compound & case & theory & remark & log10 of the site-normalized net reaction rate in s⁻¹ at 150 °C, with competing channels neglected & log10 of the site-normalized net reaction rate in s⁻¹ at 250 °C, with competing channels neglected & log10 of the site-normalized net reaction rate in s⁻¹ at 350 °C, with competing channels neglected & log10 of the site-normalized net reaction rate in s⁻¹ at 450 °C, with competing channels neglected \\
\hline
methylated amorphous SiO$_{2}$ with 2.8 Si-CH$_{3}$/nm² and 1.4 OH/nm² (model of SiOCH) & reaction O-H* + Mo(C6H6)2 → O-Mo(C6H6)(C6H6·H)*, supercell area 1.45 nm², p$_{gas}$ = 10 Pa & transition-state theory on HSE06-D3(BJ)//r2SCAN+rVV10 & r2SCAN+rVV10 missed its lab check on sticking probabilities; a lower path may exist; a structure isn't fully relaxed; one patch of a glass that a learned potential made; the product can fall back, so it assumes a further step that takes 1 s; the slab may have a lower form & -10.4 & -11.0 & -11.4 & -11.7 \\